Calculations on Mg$_3$CdZn$_4$Se$_8$ (magnesium cadmium zinc selenide) (P3m1) with PBEsol+D3 yield a direction-averaged hole mass m$_h$ (harmonic mean) of 0.423 m₀.